| formula | case | theory | remark | upper-limit estimate of log10(k∞ / s⁻¹) at T = 200 °C | upper-limit estimate of log10(k∞ / s⁻¹) at T = 300 °C | upper-limit estimate of log10(k∞ / s⁻¹) at T = 400 °C |
|---|---|---|---|---|---|---|
| gas-phase reaction La(dmae)3 → La(dmae)2 + dmae | dmae: 2-dimethylaminoethoxo | a collision-limit estimate on r²SCAN-D4//PBE0-D3(BJ) | not checked against measurements; the functionals disagree widely | -31.0 | -21.9 | -15.5 |
| the gas-phase reaction InF3(NCMe) → InF3 + MeCN | NCMe: acetonitrile | a collision-limit estimate on CCSD(T)//PBE0-D3(BJ) | not checked against measurements | 4.7 | 6.8 | 8.3 |